YMgAlB$_{6}$(010) (Pmma) | r²SCAN | surface energy: 1.97 J/m^2
Hg2As3P (P212121), (112) surface | r²SCAN (remark: may be polar) | surface energy: 0.39 J/m^2
TiWRu$_{4}$ZnSn(111) (P4/mmm) | r²SCAN | surface energy: 2.50 J/m^2
Al$_{4}$C$_{2}$SeS(110) (I-4) | r²SCAN | surface energy: 1.53 J/m^2
In7GaSe8 (R3m), (0001) surface | r²SCAN | surface energy: 0.03 J/m^2
Ba2MgF6 (P-3m1), (11-21) surface | r²SCAN | surface energy: 0.64 J/m^2
Cs$_{2}$SnH$_{6}$(331) (Fm-3m) | r²SCAN | surface energy: 0.11 J/m^2
BaPt$_{3}$Zn$_{2}$(010) (Cmcm) | r²SCAN+rVV10 | surface energy: 1.17 J/m^2
stibiotantalite (TaSbO$_{4}$), (010) surface plane | r²SCAN+rVV10 | surface energy: 1.18 J/m^2
Ba9La2Ti12O36 (P3m1), (10-10) surface | r²SCAN | surface energy: 1.02 J/m^2
Sc$_{7}$Sb$_{9}$S$_{24}$(1-10) (P1) | r²SCAN | surface energy: 0.45 J/m^2
Li6ScGaN4 (I213), (211) surface | r²SCAN (remark: may be polar) | surface energy: 1.49 J/m^2